Computed values

formula, symmetry, case, functional, remark, result
CoSi2Y2(010) surface, C2/m, 6.1 Å film, PBEsol, -, surface energy 1.88 J/m²
CrMgO3, R-3, -, HSE06, -, net magnetic moment 0.40 μB per atom
AlMo5PtRu, Pmm2, "substitutional nickel on the platinum site (Ni_Pt), 1 in 4", MACE-MPA-0 (machine-learned potential), -, substitution energy 0.57 eV
ordered In0.5Ga0.5Se, P3m1, "2D slab, 3 layers", PBEsol+D3, doubtful, ionization potential 5.34 eV
ordered Hf0.75Ti0.25Se2, R-3m, "neutral oxygen interstitial (O_i), 24-atom cell", sX-LDA, -, computed widest gap near the Fermi level 0.509 eV; computed gap between filled and empty levels 0.509 eV
Al3CuLa, Fmm2, -, MACE-MPA-0 (machine-learned potential), -, shear modulus (Hill average) 51.14 GPa; Young's modulus (Hill average) 126.2 GPa; elastic constant C11 141.4 GPa; elastic constant C12 33.22 GPa; elastic constant C13 59.62 GPa; elastic constant C33 125.7 GPa
TaCoNi2, -, "(100) film, about 7 Å thick, with Mn for the outermost Co", PBEsol+DMFT, -, largest lasting moment of a d shell in the paramagnet 3.599 μB; largest instantaneous moment of a d shell 3.733 μB
MgZn2-type KNa2(10-10) surface, -, 6.3 Å film, PBEsol, -, surface energy 0.18 J/m²